{"compound": "MoP₄TaW₂", "space_group": "P3m1, no. 156", "system": "Bi_W center (site 1 of 2), 1 out of 8", "method": "HSE06", "substitution energy [eV]": 5.4}
{"compound": "L21 AlCo₂Ti", "system": "In_Al center, 1 out of 8", "method": "PBEsol", "substitution energy [eV]": 1.5}
{"compound": "AsScZr₂", "space_group": "Cmcm, no. 63", "system": "Sb_As center, 1 out of 6", "method": "r2SCAN", "substitution energy [eV]": 1.2}
{"compound": "B8 aluminum arsenide", "system": "Na_Al center, 1 out of 18", "method": "PBEsol", "substitution energy [eV]": 1.0}
{"compound": "chalcopyrite copper aluminum ditelluride", "system": "Ge_Al center, 1 out of 8", "method": "PET-OMAD-S (machine-learned potential)", "substitution energy [eV]": 1.3}
{"compound": "ST12 germanium", "system": "Be_Ge center (site 2 of 2), 1 out of 24", "method": "PBEsol", "remark": "doubtful", "substitution energy [eV]": 1.5}
{"compound": "PtTe", "space_group": "P63/mmc", "system": "Mn substituting for Pt, 1 in 16", "method": "PBEsol", "substitution energy [eV]": 0.3}
{"compound": "galena (lead sulfide)", "space_group": "Fm-3m, no. 225", "system": "Se_Pb center, 1 out of 16", "method": "r2SCAN", "substitution energy [eV]": 3.0}
{"compound": "pentamolybdenum trisilicide (Mo₅Si₃)", "space_group": "C2/c, no. 15", "system": "Zr_Mo center (6-fold site), 1 out of 20", "method": "HSE06", "substitution energy [eV]": 0.2}
{"compound": "Al5As3Sb2", "space_group": "Cm", "system": "Si substituting for As (site 1 of 2), 1 in 15", "method": "LDA", "remark": "doubtful: it includes the strain energy of another functional's geometry", "substitution energy [eV]": 1.7}
{"compound": "BaCaCuAl", "space_group": "R3m", "system": "In substituting for Al, 1 in 7", "method": "PBEsol", "substitution energy [eV]": -0.2}
{"compound": "CrMnAs", "space_group": "P4/nmm", "system": "Fe substituting for Mn, 1 in 8", "method": "MACE-MPA-0 (machine-learned potential)", "remark": "doubtful", "substitution energy [eV]": 0.3}
{"compound": "ditungsten boride (W₂B)", "space_group": "I4/mcm, no. 140", "system": "Al_W center, 1 out of 16", "method": "r2SCAN+SOC", "substitution energy [eV]": 0.3}
{"compound": "Ga3Al5As6Sb2", "space_group": "Cm", "system": "Si substituting for Sb (next to 3 Al and 1 Ga), 1 in 6", "method": "PBEsol", "substitution energy [eV]": 0.5}
{"compound": "Ge₇Sn₅", "space_group": "P3, no. 143", "system": "P_Ge center (next to 1 Ge and 3 Sn), 1 out of 21", "method": "OFR2", "remark": "doubtful: it includes the strain energy of another functional's geometry", "substitution energy [eV]": 0.1}
{"compound": "CGe₅Si₂", "space_group": "Cmm2, no. 35", "system": "N_C center, 1 out of 4", "method": "r2SCAN+D3(BJ)-ATM", "substitution energy [eV]": 0.0}